Computed values

According to PBE, Ga<sub>5</sub>PAs<sub>4</sub> (space group R3m) (+1% biaxial strain parallel to (0001)) has a strain-induced change in total energy of 1.966 meV/atom and a mean biaxial stress (tension positive) of 1.459 GPa.
According to PBE, Nb<sub>2</sub>ZrHfO<sub>8</sub> (space group P-4m2) (-3% biaxial strain parallel to (001)) has a strain-induced change in total energy of 37.12 meV/atom and a mean biaxial stress (tension positive) of -17.96 GPa.
According to Stillinger-Weber (force field), Cd<sub>2</sub>SSe (space group P-4m2) (-2.4% biaxial strain parallel to (001)) has a strain-induced change in total energy of 10.43 meV/atom and a mean biaxial stress (tension positive) of -2.726 GPa.
According to PBE+D3(BJ), BiInAg (space group Imm2) (ε_[010] = +2%, uniaxial) (remark: doubtful) has a strain-induced change in total energy of 0.855 meV/atom.
At the r2SCAN level, KSrZrNbO6 (space group P4/nmm) (+1.5% biaxial strain in the (001) plane) shows a strain-induced change in total energy of 7.348 meV/atom and a mean biaxial stress (tension positive) of 5.767 GPa.
According to PBEsol, Zr<sub>2</sub>SrBa<sub>3</sub>O<sub>8</sub> (space group Amm2) (ε_[001] = -1.5%, uniaxial) has a strain-induced change in total energy of 2.240 meV/atom and an axial stress under uniaxial loading (tensile positive) of -2.786 GPa.
According to PBE, HfZnNa<sub>2</sub>O<sub>4</sub> (space group C2/m) (shear strain of +1.2% between the [010] and [100] directions) has a strain-induced change in total energy of 0.251 meV/atom and a shear stress of 0.554 GPa.
At the MEAM (force field) level, D022 Ni<sub>3</sub>V (space group I4/mmm) (ε_[001] = -0.5%, uniaxial) shows a strain-induced change in total energy of 0.227 meV/atom and an axial stress under uniaxial loading (tensile positive) of -1.193 GPa.
According to LDA, PbBr<sub>2</sub> (plumbous bromide) (space group Cmce) (+2% biaxial strain parallel to (001)) has a strain-induced change in total energy of 2.583 meV/atom and a mean biaxial stress (tension positive) of 0.613 GPa.
At the PBE+D3(BJ) level, SnSSe (space group P-3m1) (-1.6% biaxial strain parallel to (0001)) shows a strain-induced change in total energy of 5.227 meV/atom and a mean biaxial stress (tension positive) of -2.230 GPa.
According to PET-MAD-S 1.6 (machine-learned potential), HfTiO<sub>4</sub> (hafnium titanate) (space group Pmmm) (shear strain of +4.5% between the [100] and [010] directions) has a strain-induced change in total energy of 8.313 meV/atom and a shear stress of 5.130 GPa.
At the rigid-ion Morse (force field) level, orthorhombic CaTiO3 (space group Pnma) (+2% biaxial strain in the (001) plane) shows a strain-induced change in total energy of 9.545 meV/atom and a mean biaxial stress (tension positive) of 6.601 GPa.
At the MACE-MPA-0 (machine-learned potential) level, In<sub>4</sub>SbAs<sub>3</sub> (space group P-43m) (+2% biaxial strain parallel to (001)) shows a strain-induced change in total energy of 3.676 meV/atom and a mean biaxial stress (tension positive) of 0.934 GPa.
According to PET-OMat-S (machine-learned potential), MgNa<sub>2</sub>Se<sub>2</sub> (space group Ibam) (ε_[001] = +1.2%, uniaxial) has a strain-induced change in total energy of 0.280 meV/atom and an axial stress under uniaxial loading (tensile positive) of 0.287 GPa.
According to PET-MAD-S 1.6 (machine-learned potential), VTaZrSi<sub>6</sub> (space group P2) (uniaxial [010] strain of +1.5%, laterally clamped) has a strain-induced change in total energy of 3.626 meV/atom and an axial stress under uniaxial loading (tensile positive) of 5.290 GPa.
At the MACE-MPA-0 (machine-learned potential) level, stishovite (silicon(IV) oxide) (ε_[110] = -3.6%, uniaxial) shows a strain-induced change in total energy of 18.75 meV/atom and an axial stress under uniaxial loading (tensile positive) of -21.36 GPa.
According to PET-MAD-S 1.6 (machine-learned potential), Cs2SnI6 (space group Fm-3m) (+1.5% biaxial strain in the (001) plane) has a strain-induced change in total energy of 0.506 meV/atom and a mean biaxial stress (tension positive) of 0.148 GPa.
At the rigid-ion Morse (force field) level, ZrTiO<sub>4</sub> (zirconium titanate) (space group I-4m2) (ε_[110] = -1.2%, uniaxial) shows a strain-induced change in total energy of 1.135 meV/atom and an axial stress under uniaxial loading (tensile positive) of -2.331 GPa.
According to PBEsol, Ge<sub>3</sub>Si<sub>3</sub>N<sub>8</sub> (space group C2) (+1.6% biaxial strain parallel to (001), zero out-of-plane strain) has a strain-induced change in total energy of 8.888 meV/atom and a mean biaxial stress (tension positive) of 8.378 GPa.
According to PBE, zinc-blende hafnium(IV) carbide (ε_[001] = -1.5%, uniaxial) has a strain-induced change in total energy of 0.364 meV/atom and an axial stress under uniaxial loading (tensile positive) of -0.358 GPa.
According to PBEsol, SnSi<sub>3</sub> (space group Fmm2) (+1.5% biaxial strain parallel to (010)) has a strain-induced change in total energy of 4.161 meV/atom and a mean biaxial stress (tension positive) of 1.820 GPa.
According to PET-OMat-S+D3(BJ) (machine-learned potential), Ga<sub>5</sub>In<sub>3</sub>Te<sub>3</sub>Se<sub>5</sub> (space group P3m1) (-3% biaxial strain parallel to (0001)) has a strain-induced change in total energy of 13.06 meV/atom and a mean biaxial stress (tension positive) of -2.562 GPa.
At the rigid-ion Morse (force field) level, tetragonal barium metatitanate (ε_[001] = -4.5%, uniaxial) (remark: doubtful) shows a strain-induced change in total energy of 12.38 meV/atom and an axial stress under uniaxial loading (tensile positive) of -7.177 GPa.
At the PBE level, GeSi<sub>3</sub> (space group P3m1) (-2% biaxial strain parallel to (10-10)) shows a strain-induced change in total energy of 10.62 meV/atom and a mean biaxial stress (tension positive) of -4.112 GPa.
At the SevenNet-l3i5 (machine-learned potential) level, AgMo<sub>2</sub>KC<sub>2</sub> (space group P-6m2) (ε_[0001] = +1.5%, uniaxial) shows a strain-induced change in total energy of 1.635 meV/atom and an axial stress under uniaxial loading (tensile positive) of 2.175 GPa.
At the SevenNet-0 (machine-learned potential) level, Al<sub>2</sub>CuIrSc<sub>4</sub> (space group R-3m) (+1% biaxial strain parallel to (0001)) shows a strain-induced change in total energy of 1.462 meV/atom and a mean biaxial stress (tension positive) of 1.274 GPa.
At the optB88-vdW level, TiZrHf<sub>2</sub>Se<sub>8</sub> (space group P-3m1) (+1.2% biaxial strain parallel to (0001)) shows a strain-induced change in total energy of 2.947 meV/atom and a mean biaxial stress (tension positive) of 1.512 GPa.
According to PET-OMat-S+D3(BJ) (machine-learned potential), ZnMgO<sub>2</sub> (space group Cm) (+3% biaxial strain parallel to (001), zero out-of-plane strain) has a strain-induced change in total energy of 17.92 meV/atom and a mean biaxial stress (tension positive) of 7.524 GPa.
At the PBEsol level, In<sub>2</sub>Ba<sub>3</sub>O<sub>6</sub> (space group I4/mmm) (ε_[001] = -2.4%, uniaxial) shows a strain-induced change in total energy of 4.322 meV/atom and an axial stress under uniaxial loading (tensile positive) of -3.189 GPa.
At the PBE+D3(BJ) level, PSe (space group P-3m1) (+2.25% uniaxial strain along [11-20]) shows a strain-induced change in total energy of 3.159 meV/atom and an axial stress under uniaxial loading (tensile positive) of 2.390 GPa.
According to LDA, Pb<sub>2</sub>ZrTiO<sub>6</sub> (lead zirconate titanate 50/50) (space group Pmm2) (+0.5% biaxial strain parallel to (010)) has a strain-induced change in total energy of 0.473 meV/atom and a mean biaxial stress (tension positive) of 1.069 GPa.
At the SevenNet-l3i5 (machine-learned potential) level, NbTaK<sub>2</sub>O<sub>6</sub> (space group P4mm) (+1% biaxial strain parallel to (001)) shows a strain-induced change in total energy of 2.892 meV/atom and a mean biaxial stress (tension positive) of 3.470 GPa.